First-principles data

According to r²SCAN, tetragonal CaRhAl₄Si₂ in P4/mmm has an enthalpy of formation of -0.6 eV per atom.
According to r²SCAN, orthorhombic ScNiSi in Imm2 has an enthalpy of formation of -0.8 eV per atom.
According to r²SCAN, monoclinic CaMgB₄O₈ in C2 has an enthalpy of formation of -2.8 eV per atom.
According to r²SCAN, CsNbO3 in C2/m has an enthalpy of formation of -2.7 eV per atom.
According to r2SCAN+rVV10, CsScSe2 in P63/mmc has an enthalpy of formation of -1.9 eV per atom.
At the r²SCAN level, CaOs2Ge2 in I4/mmm shows an enthalpy of formation of -0.3 eV per atom.
At the HSE06+D3 level, BaPbI2Cl2 in P-4m2 shows an enthalpy of formation of -1.7 eV per atom.
At the r2SCAN+U level, ScCrO3 in Pnma shows an enthalpy of formation of -3.1 eV per atom.
At the r²SCAN level, monoclinic CsSn in C2/c shows an enthalpy of formation of -0.4 eV per atom.
According to r2SCAN+rVV10, monoclinic TlSnF₃ in Cm has an enthalpy of formation of -2.2 eV per atom.
At the r²SCAN level, TaMoO4 in P-1 shows an enthalpy of formation of -2.6 eV per atom.
According to r²SCAN, tetragonal Ta₅Ir₄Pd in P4/mmm has an enthalpy of formation of -0.6 eV per atom.
According to r²SCAN, ScCoIrGa4 in P4/mmm has an enthalpy of formation of -0.5 eV per atom.
At the r²SCAN level, orthorhombic CaEu₂SnS₄ in Cmmm shows an enthalpy of formation of -1.9 eV per atom.
At the r²SCAN level, trigonal Nb₃Mn₈Al in P3m1 shows an enthalpy of formation of -0.1 eV per atom.
At the r²SCAN level, Li3Mg2OsO6 in C2/m shows an enthalpy of formation of -2.2 eV per atom.